{"compound": "post-titanite CaGe2O5", "system": "H-for-O substitution (H_O) (site 1 of 4), 1 of 20 replaced", "method": "vdW-DF", "total magnetic moment per cell [μ_B]": 1, "maximum atom-resolved spin moment [μ_B]": 0.318}
{"compound": "BaIr4Ge6", "space_group": "I-42m", "method": "PBEsol", "remark": "without LO-TO splitting", "highest-frequency Γ mode without LO–TO splitting [cm-1]": 288}
{"compound": "ZrSn4S10", "space_group": "C2/m", "system": "atomically thin sheet, 2 layers thick", "method": "HISS", "calculated direct gap E_g,dir [eV]": 2.550, "hole effective mass (harmonic mean over directions) [m_e]": 0.427}
{"compound": "Fr2MgF4", "space_group": "I4/mmm", "system": "(100) surface, 10.5 Å film", "method": "PBEsol", "ionization potential [eV]": 5.78}
{"compound": "Mg2Ge", "space_group": "P-62m", "system": "(10-10) surface, 18.5 Å film", "lab value": "bulk Mg2Ge (Fm-3m): band gap 0.57 eV", "method": "PBEsol", "calculated band-gap energy [eV]": 0.00}
{"compound": "Li2RuSnO6(100)", "space_group": "Pnn2", "system": "film thickness 9.8 Å", "method": "HSE06", "ionization potential [eV]": 6.95}
{"compound": "Mn3CoSe4", "space_group": "P-43m", "method": "r2SCAN", "remark": "not the ground state; doubtful: it includes the strain energy of another functional's geometry", "ΔE_f [eV atom⁻¹]": -0.49}
{"compound": "MgCdS2(100)", "space_group": "P-4m2", "system": "film thickness 10.2 Å", "method": "PBEsol", "ionization potential [eV]": 6.09}